DFT results

We ran PBEsol on TiO2 [P63/mmc] and found that its mean electron mass is 0.99 electron masses. In the lab, TiO2 (anatase, I41/amd) shows an electron mass of 1 m_e (approximate).

When a neutral Ti vacancy (site 1 of 3) in HfTi3Al2C2 [P3m1] (supercell size: 32 atoms, reference: pure elements) is calculated with r2SCAN-L (remark: doubtful: it includes the strain energy of another functional's geometry), the defect formation energy is 5.7 eV.

When a Ta atom occupying a W lattice site in a sheet of Ag2WSe4 (substitution level 1/4) is calculated with r2SCAN+rVV10, the work function is 5.7 eV.

When the (100) surface plane of CuZrP2 [P4/nmm] (5.3 Å thin film) is calculated with MS-B86bl, the work function is 4.4 eV.

When the (110) surface plane of Cu3GeO4 [Pmn21] (8.3 Å thin film) is calculated with PBEsol (remark: doubtful: the average over energy may be far from the value at the Fermi level itself, and can even change the other way), the density of states within about 0.2 eV of the Fermi level is 0.369 states/eV per atom.

When Cd substituting for Cu in Co2CuAl3 [P4/mmm] (1 in 4) is calculated with BLYP, the density of states within about 0.4 eV of the Fermi level is 0.448 states/eV per atom.

We ran HISS+SOC on LiCdPSe4 [I-4] and found that its computed band gap is 3.3 eV.

We ran PBEsol on half-Heusler MgCuSb [F-43m] and found that its energy of formation is -0.3 eV per atom.

We ran SevenNet-0 (machine-learned potential) on the (11-20) surface plane of TbCuGe [P63mc] (4.2 Å thin film) (remark: doubtful) and found that its surface energy is 1.4 J/m².

We ran r²SCAN on Ba2Nb2O7 [P21] and found that its lattice constant a is 4.019 Å, its lattice constant b is 6.015 Å and its lattice constant c is 13.78 Å.

When the (11-20) surface plane of Ag3Al [P-6m2] (5.8 Å thin film) is calculated with AM05, the work function is 3.9 eV.

We ran PBEsol on the (010) surface of TiCo3Al2 [Cmmm] (12.2 Å film) and found that its work function is 4.6 eV.

When the (001) surface plane of HfPdAu2 [Pmmn] (15.0 Å thin film) is calculated with PBEsol, the work function is 4.7 eV.

When the (100) surface plane of SnHg3S4 [I-42m] (12.0 Å thin film) is calculated with PBEsol, the ionization potential is 4.9 eV.

We ran HSE06 on CdHfF6 [Fm-3m] and found that its computed band gap is 8.0 eV.

We ran SCAN on the (001) surface of NaHF2 [Pnnm] (5.2 Å film) (remark: doubtful: it includes the strain energy of another functional's geometry) and found that its surface energy is 0.4 J/m².

When a film, in (100) orientation, of LaNiCuSi2 (around 8 Å in thickness, indices relative to the ordered structure's axes, outermost Cu exchanged for Ag) is calculated with r²SCAN, the density of states within about 0.2 eV of the Fermi level is 0.516 states/eV per atom.

We ran r²SCAN on an In atom occupying a Sn lattice site in AgCuHgSnS4 [I-4] (substitution level 1/4) and found that its lattice constant a is 5.721 Å, its lattice constant c is 11.20 Å, its mean distance from the doped site to its 4 nearest neighbours is 2.475 Å and its change in volume per atom is -0.083 %.

We ran HSE06 on a 2D sheet of W2MoS4Te2 and found that its computed widest gap near the Fermi level is 1.840 eV and its computed gap between filled and empty levels is 1.840 eV.

When TiNb2Si6 [C222] is calculated with PET-OMat-S (machine-learned potential), the volume is 15 Å³ per atom.

When a Ta atom occupying a Nb lattice site (site 1 of 3) in Nb3WSi2C6 [P3m1] (substitution level 1/9) is calculated with SOGGA (remark: doubtful: it includes the strain energy of another functional's geometry), the substitution energy is -0.2 eV.

We ran vdW-DF3-opt2 on Si4C [R-3m] and found that its density of states within about 0.2 eV of the Fermi level is 0.135 states/eV per atom.

We ran r²SCAN on Zn2SeTe [Cm] and found that its computed widest gap near the Fermi level is 1.521 eV and its computed gap between filled and empty levels is 1.521 eV. In experiments on ZnSe0.5Te0.5 (alloy, F-43m), the band gap is 2.3 eV.

When Sc2Cu2Zn3 [C2/m] is calculated with r²SCAN, the density of states within about 0.4 eV of the Fermi level is 0.554 states/eV per atom.